Simulation summary

GB diffusion of Cd in the Σ5 (210)[001] symmetric tilt GB of fcc Cu; GGA-PBEsol (remark: the same calculation in r2SCAN missed its lab check; may depend on the cell's width); excess energy of interstitial or interstitialcy Cd over the most favorable Cd state there: 0.32 eV